Formula & Space group & Theory & ΔH_f [eV per atom] & observed \\
\hline
Hf3MoO9 & P-1 & DFT (r2SCAN) & -3.22 & - \\
Sr8Bi8O19 & P21/m & r²SCANh & -2.09 & - \\
Ti2AlN MAX phase & - & DFT (r2SCAN) & -1.29 & - \\
W3Te2S4 & C2 & r²SCAN+rVV10 & -0.62 & - \\
NdCoSi & P4/nmm & r²SCAN+rVV10 & -0.66 & - \\
Sc3Zr6C8 & P-3m1 & DFT (r2SCAN) & -0.86 & - \\
TiNi14Si & C2/m & DFT (r2SCAN) & -0.17 & - \\
Na2MgCl4 & Fd-3m & r²SCAN+rVV10 & -2.15 & - \\
Ti8MoC6Sb2 & Cm & DFT (r2SCAN) & -0.81 & - \\
RbGdSi(CN2)4 & I-4 & r²SCAN+rVV10 & -0.63 & - \\
Ag2CuAsS4 & Pmn21 & DFT (r2SCAN) & -0.18 & - \\
thallium tungstate & P-1 & r²SCAN+rVV10 & -1.76 & Tl2WO4 (phase not stated): formation enthalpy -1159 kJ/mol (298 K) \\
Sr3Pd2O5 & Immm & DFT (r2SCAN) & -2.11 & - \\
Ca3TeSeS & Imm2 & r²SCAN+rVV10 & -2.20 & - \\
BaRu4P3 & P4/mmm & DFT (r2SCAN) & -0.77 & - \\
Bi3GeVMoO12 & P21/m & DFT (r2SCAN) & -1.84 & - \\